Computed values

Co2IrZr3 (No. 164); SevenNet-l3i5 (machine-learned potential) (remark: not the ground state); ΔH_f: -0.49 eV per atom
Al4Co2CuNi (No. 25); LDA (remark: doubtful: it includes the strain energy of another functional's geometry); ΔH_f: -0.58 eV per atom
C4NV5 (No. 166); PBEsol; ΔH_f: -0.66 eV per atom
Lu2Ge2O5 (P-3m1); r2SCAN (remark: doubtful: it includes the strain energy of another functional's geometry); ΔH_f: -2.23 eV per atom
PbSe3Sn2 (No. 164); PBEsol; ΔH_f: -0.48 eV per atom
CoCrNi6 (No. 139); PET-OMat-S (machine-learned potential); ΔH_f: 0.02 eV per atom
GdZn2Ge2 (I4/mmm); PBEsol; ΔH_f: -0.42 eV per atom
HfMg2O4 (No. 12); HSE06 (remark: doubtful: it includes the strain energy of another functional's geometry); ΔH_f: -3.17 eV per atom
O4TiV (No. 26); r2SCAN; ΔH_f: -2.91 eV per atom
GeMnMo (No. 189); mBEEF (remark: doubtful: it includes the strain energy of another functional's geometry); ΔH_f: -0.04 eV per atom
Hf6CoTe2 (P-62m); WC (remark: doubtful: it includes the strain energy of another functional's geometry); ΔH_f: -0.51 eV per atom
SiV2 (No. 140); MACE-MPA-0 (machine-learned potential); ΔH_f: -0.42 eV per atom
LiNbRhTl (F-43m); rSCAN; ΔH_f: -0.22 eV per atom
CP3Ta8 (No. 89); GAM; ΔH_f: -0.55 eV per atom
Al2O6PbZr (No. 146), ordered, space group R3, 54% unlike pairs; SevenNet-l3i5 (machine-learned potential); ΔH_f: -2.56 eV per atom
LaLuS3 (No. 62); r2SCAN; ΔH_f: -2.46 eV per atom